Computed values

* Ag2Hf in P6/mmm, No. 191: HISS density of electronic states g(E) within roughly 0.2 eV on either side of the Fermi level 0.496 states/eV per atom, mean carrier speed at the Fermi energy 6.015 10⁵ m/s, G_VRH 44.23 GPa, Hill Young's modulus E_H 117.2 GPa, elastic stiffness coefficient c11 201.2 GPa, elastic stiffness coefficient c12 92.38 GPa